First-principles data

Nb5Si2Sb (I4/mcm) by r2SCAN => elastic tensor component C11 354 GPa, elastic tensor component C12 114 GPa, elastic tensor component C13 115 GPa, elastic tensor component C33 304 GPa, elastic tensor component C44 112 GPa, elastic tensor component C66 101 GPa
CaPtF6 (P-31c) by r2SCAN shifted to the HSE06 gap => ordinary refractive index at 589 nm 1.60, c-axis refractive index at 589 nm 1.62
Ca2Fe2Ge2C (C2/m) by r2SCAN => elastic tensor component C46 4.1 GPa
monoclinic Y₃Rh₂Si₄ (C2/m) by r2SCAN => 4d orbital population per Y atom (occupied states) 2.2, yttrium 4d band centre (filled states only, Fermi level at zero) -2.64 eV, 4d orbital population per Rh atom (occupied states) 8.4, rhodium 4d band centre (filled states only, Fermi level at zero) -3.32 eV, 3p orbital population per Si atom (occupied states) 2.8, silicon 3p band centre (filled states only, Fermi level at zero) -3.31 eV
tetragonal Ti₄Co₅Ga (P4/mmm) by r2SCAN => free-carrier plasma energy without interband screening 3.70 eV, lowest unscreened intraband plasma energy over electric-field directions 2.87 eV, ħω of the lowest plasmon 16.12 eV, solar-weighted absorptance of an optically thick sample 48 %, visible light transmittance of a 10 nm film 19 %, hyperbolic window width 0.00 eV
hexagonal Tl₃OCl (P6₃/mmc) by r2SCAN+rVV10 => V/N 25.4 Å³/atom
trigonal TlBiNiCl₆ (P312) by r2SCAN+U+rVV10 shifted to the HSE06 gap => n∞ 1.96, electronic contribution to the dielectric constant 3.83, refractive index at 589 nm 2.02, birefringence Δn at long wavelengths 0.035, refractive-index anisotropy at 589 nm 0.037, Abbe number 21
rhombohedral MgTi₂VO₆ (R3) by r2SCAN+U => avg. Bader vol. (Mg) 4.6 Å3, avg. Bader vol. (Ti) 7.1 Å3, avg. Bader vol. (V) 9.2 Å3, avg. Bader vol. (O) 12.5 Å3